DFT results

## monoclinic Ge₂Sb₂Te₅ in Cm
r2SCAN meta-GGA results
length of lattice vector a: 13.54 Å
unit cell dimension b: 6.090 Å
unit-cell edge length c: 9.571 Å

## cuprite Cu₂O
GGA-PBEsol results
length of lattice vector a: 4.231 Å
expt.: a = 4.27 Å (cubic, 300 K)

## hexagonal YRu₃AlSi in P6̄m2
GGA-PBEsol results
length of lattice vector a: 5.475 Å
unit-cell edge length c: 3.730 Å

## GaSn in I-4m2, Zn substituting for Sn, 1 in 16
GGA-PBE results
length of lattice vector a: 5.520 Å
unit-cell edge length c: 3.117 Å
average nearest-neighbor distance at the 6-coordinate dopant site: 2.794 Å
relative change in volume per atom: -0.993 %

## orthorhombic Ge₂Si in F222, (110) biaxial strain ε = -1% (a {100} plane of the underlying cubic structure)
GGA-PBEsol results
length of lattice vector a: 5.551 Å
unit cell dimension b: 5.643 Å
unit-cell edge length c: 16.58 Å

## orthorhombic Ta₂O₅ in Pmmn
GGA-PBE results
length of lattice vector a: 3.871 Å
unit cell dimension b: 13.13 Å
unit-cell edge length c: 3.898 Å
D_calc: 7.411 g/cm3
average nearest-neighbor distance: 1.930 Å
closest atom–atom distance: 1.897 Å
expt.: Ta2O5 (β, orthorhombic): density = 8.18 g/cm³

## hexagonal IrAl₅Cu in P6̄m2
GGA-PBE results
length of lattice vector a: 2.876 Å
unit-cell edge length c: 29.83 Å

## HfZrS4 in C2/m
PBE+D3(BJ) results
length of lattice vector a: 13.07 Å
unit cell dimension b: 3.617 Å
unit-cell edge length c: 6.262 Å
D_calc: 5.087 g/cm3
average nearest-neighbor distance: 2.539 Å
β (conventional cell): 118.6 °

## monoclinic In₅GaP₂As₄ in Pm
GGA-PBE results
length of lattice vector a: 7.409 Å
unit cell dimension b: 4.262 Å
unit-cell edge length c: 10.47 Å

## cubic WS₃ in Pm3̄m
r2SCAN meta-GGA results
length of lattice vector a: 4.658 Å

## CaCu5-type LaNi₅ in P6/mmm
GGA-PBE results
length of lattice vector a: 4.998 Å
unit-cell edge length c: 3.985 Å
expt.: a = 5.02, c = 3.988 Å (CaCu5 type)

## monoclinic InGaAl₄N₆ in Cm
GGA-PBE results
length of lattice vector a: 11.83 Å
unit cell dimension b: 3.206 Å
unit-cell edge length c: 7.613 Å

## B11 TiAu in P4/nmm
GGA-PBE results
length of lattice vector a: 3.347 Å
unit-cell edge length c: 6.114 Å
expt.: a = 3.33 Å (TiCu type (B11), room-temperature phase)

## rhombohedral Al₇PAs₆ in R3m
GGA-PBE results
length of lattice vector a: 4.028 Å
unit-cell edge length c: 69.06 Å

## monoclinic ordered GaTe₀.₂₅Se₀.₅S₀.₂₅ in P2/m, chlorine-for-tellurium substitution, dopant: Cl, 25%
PBE+D3(BJ) results
length of lattice vector a: 6.581 Å
unit cell dimension b: 3.793 Å
unit-cell edge length c: 16.02 Å
average nearest-neighbor distance at the 3-coordinate dopant site: 2.583 Å
relative change in volume per atom: -1.014 %

## trigonal ordered In₀.₅Al₀.₅N in P3m1, zinc-for-indium substitution (site 2 of 3), dopant: Zn, 16.7%
GGA-PBEsol results
length of lattice vector a: 3.289 Å
unit-cell edge length c: 16.08 Å
average nearest-neighbor distance at the 4-coordinate dopant site: 2.011 Å
relative change in volume per atom: -2.756 %